Computed values

LiSbS2 in P3m1, #156
functional: r²SCAN
direction-averaged hole mass mh (harmonic mean): 0.167 m_e

Cd2ZnSeTe2 in Imm2, #44, (100) in-plane biaxial strain of +3%, no out-of-plane cell relaxation
functional: GGA-PBEsol
remark: doubtful: the gap is so narrow that the bands may be inverted
direction-averaged hole mass mh (harmonic mean): 0.079 m_e

Ga4TeSe2S in R3m, -1.2% biaxial strain in the (0001) plane
functional: PBE+D3
direction-averaged hole mass mh (harmonic mean): 0.258 m_e

InGa2AlO6 in R3, -1.2% biaxial strain in the (0001) plane
functional: revTPSS
remark: doubtful
direction-averaged hole mass mh (harmonic mean): 2.170 m_e

CdBiS2Cl, ultrathin sheet
functional: GGA-PBEsol
direction-averaged hole mass mh (harmonic mean): 0.436 m_e

CdZnSSe in Pmm2, #25, external pressure of 1 GPa
functional: PBE+D3(BJ)
direction-averaged hole mass mh (harmonic mean): 0.254 m_e

CaZn3Te4 in Amm2, #38
functional: mBJ
remark: doubtful
direction-averaged hole mass mh (harmonic mean): 0.618 m_e

InGaPSb in R3m, #160, external pressure of 3 GPa
functional: GGA-PBE
remark: doubtful: the gap is so narrow that the bands may be inverted
direction-averaged hole mass mh (harmonic mean): 0.083 m_e

Pb2SO5 in C2/m, #12
functional: r2SCAN+rVV10
direction-averaged hole mass mh (harmonic mean): 1.777 m_e

YSc2N3 in Cmcm, #63
functional: LDA
direction-averaged hole mass mh (harmonic mean): 0.339 m_e

WMoO6, ultrathin sheet, ε_biax = +2.4% in plane
functional: LDA
direction-averaged hole mass mh (harmonic mean): 1.255 m_e

MgHf2O5 in Cmcm, #63
functional: GGA-PBE
remark: doubtful
direction-averaged hole mass mh (harmonic mean): 1.020 m_e